First-principles data

With HISS, we obtain for the fluorine-on-oxygen substitutional defect in InGaZnO₄ (amorphous) (at an O site originally bonded to Zn at 1.96 Å, In at 2.03 Å, In at 2.08 Å) (remark: a learned potential made the glass; not checked against measurements; one site in one model) an energy of reaction of ½F₂ with the oxygen vacancy of charge 0 to give a filled site of charge +1 (Fermi level at the bottom of the conduction band, negative if energetically favourable) of -3.64 eV and an energy of reaction of ½F₂ with the oxygen vacancy of charge +2 to give a filled site of charge +1 (Fermi level at the bottom of the conduction band, negative if energetically favourable) of -4.42 eV.